Simulation summary

- gas-phase reaction [MgPh2]2 → 2 MgPh2: ωB97M-V//PBE0-D3(BJ) (remark: not checked against measurements) heat of dissociation at 298 K 142.7 kJ/mol, ΔrG (298 K, 1 bar) 87 kJ/mol, ΔrG (500 K, 1 bar) 45 kJ/mol, ΔrG (700 K, 1 bar) 3 kJ/mol
- W monomer on bare RuO₂(110), incl. any reaction with the surface: RPBE (remark: the same calculation in r2SCAN+rVV10 missed its lab check; it reacts with the surface, and a lower structure may well be missing; the slab's magnetism may be an artefact) Eb = E_slab + E_atom − E_slab+atom 8.63 eV
- CH3C(O)CHC(O)CH3(a) + O(a) → CH₃C(O)CHC(CH₂)O(a) + OH(a) on the Rh(111) slab, acac: acetylacetonate: optB88-vdW//rev-vdW-DF2 (remark: the same calculation in rev-vdW-DF2 missed its lab check) barrier height from the separately adsorbed reactants 1.17 eV
- bare monoclinic WO3(001), ordered monolayer of the thiol C4H10S (R-SH → RS* + H*, R = butyl, H* on a surface anion), 3.69 molecules per nm², 2 per cell: rev-vdW-DF2 (remark: this kind of calculation missed its lab check; such tilts were far too large; protons moved, so the layer isn't quite the equation's product) mean chain tilt from the substrate normal 34.5 °
- diamond cubic Si [Fd-3m], Ga on Si's site next to interstitial C, net spin 1 μB at charge 0 and 0 μB at charge -1, in a metastable form at charge -1: HISS (remark: such values missed their lab check) emission linewidth at 0 K for hole capture by the -1 charge state 0.15 eV
- HF adsorbate on Cl-modified α-cristobalite SiO₂(101) (Cl: 4.9 nm⁻²), undissociated, 0.61 molecules/nm²: CCSD(T)-corrected RPA+rSE//r²SCAN+rVV10 (remark: not checked against measurements) electronic adsorption energy ΔE_ads, exothermic negative -0.20 eV
- α-arsenic(III) telluride [C2/m], point defect N_Te, 4i lattice site, nearest-neighbour shell of 3 As atoms, mean separation 2.80 Å: r²SCAN+rVV10 (remark: this charge state isn't settled) nearest-neighbor N-As distance (charge state -1) 1.89 Å, distance of the N atom from the lattice site, charge -1 1.02 Å
- amorphous HfO2 with 6.7 OH per nm², reaction BCl3 → BCl2* + Cl*, 1.19 nm² cell: r²SCAN+rVV10 (remark: not checked against measurements; one patch of a glass that a learned potential made; other bonds change too) ΔE_rxn (separated reactants → adsorbed products) -2.19 eV
- the gas-phase dissociation InBr2 → InBr + Br: B2GP-PLYP-D3(BJ)//ωB97X-D3(BJ) (remark: not checked against measurements) bond strength (BDE, 0 K) 1.39 eV
- InGaZnO₄ (amorphous, quench rate = 270 K/ps), In atom (with a share of the trapped electrons; neighbours O at 2.10, 2.11, 2.12 and 2.51 Å; nearest metal Ga at 2.76 Å; 1.8 Å from the defect) at an O vacancy (charge 0; the missing O was bonded to 1 In, 1 Ga and 2 Zn; nearest metals Ga at 1.7 Å, In at 1.8 Å, Zn at 2.5 Å, Zn at 2.6 Å and Ga at 3.4 Å): LAK ΔSCF on r²SCAN geometries (remark: not checked against measurements; a learned potential made the glass) In 3d chemical shift in binding energy, referenced to the average of all In sites in the defect-free film -0.39 eV
- pristine Mo(110), O atom (in C4O4W; bonded to C and W) of the adsorbed product of the step W(CO)5* → W(CO)4* + CO* (earlier: W(CO)6 dissociates at its bond to CO), surface coverage 0.89 nm⁻²: r²SCAN on r²SCAN+rVV10 geometries (remark: the product may have lower forms) ground-state Bader charge of O -1.13 e, O Bader charge (core-hole state, incl. hole charge) -0.74 e, adsorbate's uptake of Bader electrons in response to core ionisation (overstates the charge transfer) 0.98
- gas-phase EI fragmentation pathway SiHFBr + e⁻ → SiFBr + H⁺ + 2e⁻: PBE0-D3(BJ)//ωB97X-D3(BJ) (remark: not checked against measurements) reaction threshold energy from thermochemistry at 0 K 15.60 eV
- diamond-cubic Ge [Fd-3m], interstitial H, charge +1, no free-carrier scattering, 1e20 defects/cm³: PBEsol (partly with r²SCAN force constants) + T-matrix and Boltzmann transport (remark: the same calculation in r2SCAN missed its lab check on dopants that give free carriers; the host's gap nearly or wholly closes in this functional; rough, as an atom is too loosely held to be harmonic) κL (300 K, massless defect, IFC perturbation only) 42.5 W/(m·K)
- the aqueous cleavage of the Si-O bond of Si(OH)2-O in the ring Si(OH)2O(Si(OH)2O)3 (a cluster model of SiO2) by HF with H3O⁺, 3 further explicit waters, etchant at 1 mol/L, its parts already together, an alternative to the lowest path found, associative path: LC-ωPBE-D3(BJ)/SMD//B3LYP-D4 (remark: this method missed its lab check) Gibbs free energy barrier at 25 °C (largest rise from the reactants or any preceding minimum) 49.7 kJ/mol
- In₂O₃ in the amorphous state, H atom (of a hydroxyl; nearest O at 0.970 and 2.29 Å; its O has In at 2.23 Å (which has 6 O), In at 2.32 Å (6 O), In at 2.33 Å (6 O)) at interstitial H (charge +1; as a hydroxyl; nearest metals In at 2.5 Å, In at 2.6 Å, In at 2.7 Å, In at 2.8 Å and In at 3.0 Å): HSE06 on r²SCAN geometries (remark: such values missed their lab check, which had only other elements; a learned potential made the glass) ²H quadrupole coupling constant C_Q 0.292 MHz, asymmetry parameter η of the electric field gradient tensor 0.03
- Te₄Zr₅ [I4/m], DFT-r2SCAN optimised crystal structure: r²SCAN + SOC + Boltzmann transport with a constant relaxation time (remark: the same calculation in r2SCAN missed its lab check on Hall coefficients for a constant mean free path; a component's sign depends on the scattering that is assumed) weak-field ordinary Hall coefficient at 295 K with the magnetic field along the a axis 2.37 ×10⁻¹⁰ m³/C, low-field ordinary Hall coeff. (295 K, B ∥ c, n-type negative) 9.04 ×10⁻¹⁰ m³/C, low-field ordinary Hall constant at 295 K, averaged over field directions (positive if hole-like) 4.59 ×10⁻¹⁰ m³/C